DFT results

When a 2D sheet of GaSe (gallium monoselenide) (on the lattice of GaTe) is calculated with GLLB-SC, the electron effective mass is 0.23 electron masses.

When TiPI in P3m1 is calculated with DFT-LDA, the electron effective mass is 0.76 electron masses.

When YScSi2O7 in No. 5 is calculated with r2SCAN meta-GGA, the electron effective mass is 2.03 electron masses.

We ran DFT-LDA on Ga4Se3S in Cm and found that its electron effective mass is 0.12 electron masses.

When the magnesium zinc oxide MgZn3O4 in No. 38 is calculated with DFT (PBEsol), the electron effective mass is 0.22 electron masses.

When the indium gallium aluminum oxide InGaAl2O6 in No. 146 (-0.75% biaxial strain in the (0001) plane) is calculated with DFT (PBEsol), the electron effective mass is 0.30 electron masses.

When the hafnium titanium oxide HfTi3O8 in No. 21 is calculated with GFN1-xTB (tight binding) (remark: doubtful), the electron effective mass is 1.19 electron masses.

When CdBe4S3Se2 in No. 160 is calculated with r2SCAN meta-GGA, the electron effective mass is 0.54 electron masses.